We ran CCSD(T)//ωB97X-D3(BJ) on the silyl-transfer reaction CrO2Cl2 + Si2H6 → CrO2(SiH3)Cl + SiH3Cl in the gas phase (remark: not checked against measurements; its basis overbinds saddles with such heavy atoms, so the barrier is probably too low) and found that its enthalpy of activation at 298 K (singlet pathway, from separated reactants) is 130.7 kJ/mol. When the gas-phase reaction Pt(MeCp)(CH3)3 → Pt(CH3)2 + cyclo[C(CH3)CH(CH3)CHCHCH] is calculated with optB88-vdW//PBE0-D3(BJ) (remark: the same calculation in ωB97M-V missed its lab check on main-group barriers), the ΔH‡(298 K), single step is 176.7 kJ/mol. When the gas-phase reaction W(OMe)5 → WH(OMe)4 + HCHO is calculated with ωB97M(2)//PBE0-D3(BJ) (remark: not checked against measurements; the saddle lies below the separated products; the functionals disagree widely), the one-step activation enthalpy at 298 K is 192.0 kJ/mol. When the gas-phase reaction SbMe3 + H2O → SbMe2(OH) + CH4 is calculated with r²SCAN-D4//PBE0-D3(BJ) (remark: not checked against measurements; the barrier from the reactants' complex may be much higher), the one-step barrier height in enthalpy at 298 K with respect to the free reactants is 155.3 kJ/mol. We ran ωB97M(2)//PBE0-D3(BJ) on the gas-phase reaction SnH3(OiPr) → SnH3(OH) + propene (remark: not checked against measurements) and found that its one-step activation enthalpy at 298 K is 251.9 kJ/mol. When the gas-phase reaction Ir(C5Me5)(CO)2 + NH3 → Ir(NH2)(CO)2 + C5Me5H is calculated with ωB97M-V//PBE0-D3(BJ) (remark: not checked against measurements; the saddle lies below the separated products; the barrier from the reactants' complex may be much higher), the one-step barrier height in enthalpy at 298 K with respect to the free reactants is 148.1 kJ/mol, the single-step Gibbs energy of the transition state relative to separated reactants at 298 K and 1 bar is 196 kJ/mol, the single-step Gibbs energy of the transition state relative to separated reactants at 500 K and 1 bar is 230 kJ/mol and the single-step Gibbs energy of the transition state relative to separated reactants at 700 K and 1 bar is 263 kJ/mol. We ran CCSD(T)//PBE0-D3(BJ) on the gas-phase reaction SnEtCl3 → SnHCl3 + C2H4 (remark: not checked against measurements) and found that its one-step activation enthalpy at 298 K is 317.9 kJ/mol. We ran CCSD(T)//PBE0-D3(BJ) on the gas-phase reaction Ga(OEt)3 + NH3 → Ga(NH2)(OEt)2 + EtOH (remark: not checked against measurements; the saddle lies below the separated products; the reactants first form a complex; the barrier from the reactants' complex may be much higher) and found that its one-step barrier height in enthalpy at 298 K with respect to the free reactants is -22.7 kJ/mol. When the gas-phase reaction As(OMe)3 + NH3 → As(NH2)(OMe)2 + MeOH is calculated with PBE0-D3(BJ) (remark: not checked against measurements; the barrier from the reactants' complex may be much higher), the one-step barrier height in enthalpy at 298 K with respect to the free reactants is 114.7 kJ/mol and the activation entropy at 298 K and 1 bar for a single step, relative to separated reactants is -167 J/(mol K). When the gas-phase reaction SiPh(OMe)3 → SiHPh(OMe)2 + HCHO is calculated with CCSD(T)//PBE0-D3(BJ) (remark: not checked against measurements), the one-step activation enthalpy at 298 K is 313.9 kJ/mol. When the vapor-phase ligand metathesis of WOF4 with Zn(C2H5)2 giving WO(C2H5)F3 and Zn(C2H5)F is calculated with PBE0-D3(BJ)//ωB97X-D3(BJ) (ωB97X-V for some structures) (remark: not checked against measurements), the enthalpy of activation at 298 K (singlet pathway, from separated reactants) is 19.5 kJ/mol. We ran PBE0-D3(BJ) on the gas-phase reaction Fe(iPr-amd)2 + NH3 → Fe(NH2)(iPr-amd) + HiPr-amd (iPr-amd: N,N'-diisopropylacetamidinato) (remark: not checked against measurements; the saddle lies below the separated products; the reactants first form a complex; the barrier from the reactants' complex may be much higher) and found that its one-step barrier height in enthalpy at 298 K with respect to the free reactants is -24.6 kJ/mol and its activation entropy at 298 K and 1 bar for a single step, relative to separated reactants is -166 J/(mol K). When the gas-phase reaction Si(CH3)3(NHSi(CH3)3) + cyclo[NHSiH2NHSiH2] → Si(CH3)3(NHSiH2NHSiH2NHSi(CH3)3) (second reactant: a molecular model of a silazane ring of two Si; surface modeled: silicon nitride) is calculated with PW6B95-D3(BJ)//ωB97X-D3(BJ) (remark: not checked against measurements; a structure keeps a stray imaginary mode), the enthalpy of activation at 298 K (singlet pathway, from separated reactants) is 66.2 kJ/mol. When the gas-phase reaction Co(MeCp)2 + HF → Co(MeCp)F + MeCpH is calculated with PBE0-D3(BJ) (remark: not checked against measurements; a ground state's spin is unsure; the products need a change of spin; the barrier from the reactants' complex may be much higher), the one-step barrier height in enthalpy at 298 K with respect to the free reactants is 74.0 kJ/mol and the activation entropy at 298 K and 1 bar for a single step, relative to separated reactants is -129 J/(mol K). We ran r²SCAN-D4//PBE0-D3(BJ) on the gas-phase reaction SiH3(iBu) → SiH4 + Me2C=CH2 (remark: not checked against measurements) and found that its one-step activation enthalpy at 298 K is 271.2 kJ/mol. We ran PW6B95-D3(BJ)//ωB97X-D3(BJ) on the silyl-transfer reaction TaF5 + Si2H6 → Ta(SiH3)F4 + SiH3F in the gas phase (remark: not checked against measurements) and found that its enthalpy of activation at 298 K (singlet pathway, from separated reactants) is 88.7 kJ/mol. When the gas-phase reaction HfBr4 + HF → HfFBr3 + HBr is calculated with r²SCAN-D4//PBE0-D3(BJ) (remark: not checked against measurements; the barrier from the reactants' complex may be much higher), the one-step barrier height in enthalpy at 298 K with respect to the free reactants is -8.1 kJ/mol. We ran PBE0-D3(BJ)//ωB97X-D3(BJ) on the gas-phase silylation VOCl3 + Si2H6 → VO(SiH3)Cl2 + SiH3Cl (remark: not checked against measurements) and found that its enthalpy of activation at 298 K (singlet pathway, from separated reactants) is 132.2 kJ/mol. When the gas-phase reaction RuF5 + SiH4 → RuHF4 + SiH3F is calculated with ωB97M-V//PBE0-D3(BJ) (remark: not checked against measurements; the reactants first form a complex; oxidative addition wasn't searched), the one-step barrier height in enthalpy at 298 K with respect to the free reactants is -49.9 kJ/mol, the single-step Gibbs energy of the transition state relative to separated reactants at 298 K and 1 bar is -7 kJ/mol, the single-step Gibbs energy of the transition state relative to separated reactants at 500 K and 1 bar is 24 kJ/mol and the single-step Gibbs energy of the transition state relative to separated reactants at 700 K and 1 bar is 54 kJ/mol. We ran PBE0-D3(BJ) on the gas-phase reaction InH3 + HF → InH2F + H2 (remark: not checked against measurements; the barrier from the reactants' complex may be much higher) and found that its one-step barrier height in enthalpy at 298 K with respect to the free reactants is 6.1 kJ/mol and its activation entropy at 298 K and 1 bar for a single step, relative to separated reactants is -121 J/(mol K). When the gas-phase reaction Ti(N(CH3)2)4 + Si(OH)(NH2)3 → Ti(OSi(NH2)3)(N(CH3)2)3 + HN(CH3)2 (second reactant: a molecular model of a silanol on nitride; surface modeled: silicon nitride) is calculated with r²SCAN-D4//ωB97X-D3(BJ) (remark: not checked against measurements), the enthalpy of activation at 298 K (singlet pathway, from separated reactants) is -27.5 kJ/mol. We ran r²SCAN-D4//ωB97X-D3(BJ) on the vapor-phase ligand metathesis of SiH(CH3)3 with Al(CH3)3 giving Si(CH3)4 and AlH(CH3)2 (remark: not checked against measurements) and found that its enthalpy of activation at 298 K (singlet pathway, from separated reactants) is 78.9 kJ/mol. We ran PBE0-D3(BJ)//ωB97X-D3(BJ) on the gas-phase reaction SiCl(CH3)3 + cyclo[NHSiH2NHSiH2] → Si(CH3)3(NHSiH2NHSiH2Cl) (second reactant: a molecular model of a silazane ring of two Si; surface modeled: silicon nitride) (remark: not checked against measurements; a structure keeps a stray imaginary mode) and found that its enthalpy of activation at 298 K (singlet pathway, from separated reactants) is 81.0 kJ/mol. We ran PBE0-D3(BJ) on the gas-phase reaction ZrCl3(NiPr2) → ZrCl3(NHiPr) + propene (remark: not checked against measurements) and found that its one-step activation enthalpy at 298 K is 267.9 kJ/mol and its one-step activation entropy at 298 K and 1 bar is 19 J/(mol K).